First-principles data

According to r2SCAN + SOC, Cs$_3$Y$_2$ScS$_6$ (C2/m) has a valence split off energy of 0.11 eV, a valence spin splitting of 0.00 meV, a valence spin splitting coefficient α of 0.00 eV Å, a conduction spin splitting of 0.00 meV and a conduction spin splitting coefficient α of 0.00 eV Å.
At the r2SCAN+rVV10 level, SrPbS$_2$ (P4/mmm) shows an energy above hull of 0.0 meV/atom, a cohesive energy of 4.39 eV/atom, a density of 5.58 g/cm³ and a formation energy with spin-orbit coupling of -1.529 eV/atom.
At the r2SCAN meta-GGA level, ScPd$_3$Cu$_2$ (Cmmm) shows a mean interband ε2 from 800 to 2500 nm of 42.
At the r2SCAN+rVV10 level, RbKH (R-3m) shows a formation energy of -0.14 eV per atom.
According to r2SCAN+U, CoAlO3 (R-3) has a gap slope with pressure of 8.5 meV/GPa, a calculated gap slope with log volume of -2.22 eV, a calculated least direct gap slope with log volume of -2.16 eV and a hydrostatic bulk modulus of 263 GPa.
According to r2SCAN meta-GGA, Sc$_4$GaSe$_2$S (P2/m) has a quadrupole coupling size (S) of 1.33 MHz and a highest NQR line (S) of 0.679 MHz.
According to r2SCAN meta-GGA, Ba2Ag4InGa3 (P-4m2) has a volume of 24.3 Å³ per atom.
At the r2SCAN meta-GGA level, Cs$_4$Pa$_3$Si$_4$O$_{17}$ (C2/m) shows a volume of 18.1 Å³ per atom.
According to r2SCAN meta-GGA, ordered Ba$_{1.5}$Sr$_{3.5}$Ga$_2$ (C2/m) has a log moment slope with log volume of 1.19 and a hydrostatic bulk modulus of 18.0 GPa.
According to r2SCAN+rVV10, TlSbTeSe (R3m) has an electron mass (in the ab plane) of 0.13 m_e and an electron mass (along c) of 0.10 m_e.
At the r2SCAN meta-GGA level, Na$_2$MnNp$_2$S$_6$ (C2/m) shows an electron mass (at 2° from a) of 18 m_e and an electron mass (along b) of 24 m_e.
At the r2SCAN meta-GGA level, Ag3Au2In2 (C2/m) shows a bulk modulus of 94 GPa.
At the HSE06 hybrid DFT level, NaV$_5$S$_8$ (Cm) shows a calculated band gap of 1.28 eV.
According to r2SCAN meta-GGA, Rb4LiCd3F12 (Im-3m) has a reflectance (450 nm) of 1 %, a reflectance (550 nm) of 2 %, a reflectance (633 nm) of 2 % and a reflectance (650 nm) of 2 %.
According to r2SCAN meta-GGA, Y$_2$AgSn (Amm2) has an interband ε2 (3 eV) of 7.8 and an interband ε2 (5 eV) of 9.6.
According to r2SCAN+rVV10, RbCu$_4$Br$_7$ (Pmn2$_1$) has a net magnetic moment of 0.17 μB per atom.